r2SCAN molecular dynamics run on bare (100) face of W, recoil ejection of W from the surface, 0.80 nm² cell at 0 K, one run after an energy transfer of 8.911 eV knocks the outermost W outward along the normal, initially 9 W–W bonds to the surface finished: outward z-displacement of W at time 17.16 fs = 0.51 Å, outward z-displacement of W at time 37.05 fs = 1.05 Å, outward z-displacement of W at time 60.09 fs = 1.58 Å, outward z-displacement of W at time 82.45 fs = 2.02 Å, outward z-displacement of W at time 114.15 fs = 2.55 Å, outward z-displacement of W at time 150.06 fs = 3.05 Å